Calculated properties

At the r2SCAN meta-GGA level, LaCo2Al9 in P6/mmm shows a rigidity modulus of 59.7 GPa, a Young modulus of 149 GPa, a Poisson's ratio of 0.25, a volumetric mass density of 4.06 g cm⁻³, a bulk modulus of 100 GPa and a universal anisotropy index (5G_V/GR + KV/KR − 6) of 0.34. According to r2SCAN meta-GGA, monoclinic Np2Tc3Ge4 in P2_1/c, No. 14 has a mean Bader charge on neptunium atoms of 1.34 e, a mean Bader charge on technetium atoms of -0.26 e and a mean Bader charge on germanium atoms of -0.48 e. At the r2SCAN meta-GGA level, tetragonal Ni3Ir in I4/mmm, No. 139 shows a shortest Ni–Ir distance of 2.53 Å and a shortest Ni–Ni bond length of 2.53 Å. According to r2SCAN+rVV10, InSnTe2 in R-3m has a C_abs/V of a small sphere in water (400–700 nm) of 10 μm²/μm³ and a C_abs/V of a small sphere in water (700–1350 nm) of 5.0 μm²/μm³. According to r2SCAN meta-GGA, monoclinic Cu6Zn2Ga in C2/m, No. 12 has a R(450 nm) of 58 %, a R(550 nm) of 62 %, a R(633 nm) of 80 % and a R(650 nm) of 82 %. According to r2SCAN shifted to the HSE06 gap + spin-orbit coupling, triclinic Ba3Bi2F12 in P1, No. 1 has a principal refractive index at 589 nm (46° from b) of 1.64, a 589 nm refractive index along an indicatrix axis inclined at 19° to a of 1.67 and a refractive index at 589 nm at 7° to the c axis of 1.68. At the r2SCAN meta-GGA level, NbWSi in Pnma shows a shortest W–Si distance of 2.48 Å and a shortest Nb–Si distance of 2.62 Å. According to r2SCAN+U, monoclinic YVO3 in C2/c, No. 15 has an n-type DOS effective mass of 9.3 m0, an electron effective density of states (Nc) at 300 K of 7.2e+20 cm⁻³, a CB1–CB2 separation within the CBM spin channel of 0.06 eV, an effective mass (holes) of 16 m0, a mh* (DOS) of 13 m0 and a Nv at 300 K of 1.2e+21 cm⁻³.